At the rev-vdW-DF2 level, the band of the antisymmetric C-H stretch of CH3 bonded to Mo (one mode per cell) at the reacting site after the step O-MoCl4* + AlMe3 → O-MoMeCl3* + AlMe2Cl (earlier: MoCl5 binds at O-H and loses Cl as HCl) on OH-terminated α-cristobalite SiO2(101) with 4.9 single Si-OH groups per nm² (cell area 1.6 nm²) (remark: the product may have lower forms) shows a mean bond distance of the stretching bonds of 1.098 Å.